{"formula": "GaIn6Sb7", "sg": "R3m", "xc": "r2SCAN", "electronic DOS in a window of about ±0.4 eV centered on the Fermi energy [states/eV per atom]": 0.057}
{"formula": "VSe2", "sg": "R-3m", "xc": "vdW-DF2", "electronic DOS in a window of about ±0.4 eV centered on the Fermi energy [states/eV per atom]": 0.819, "near-EF spin polarization [%]": 69.94, "max. atomic spin moment ms [μ_B]": 1.196}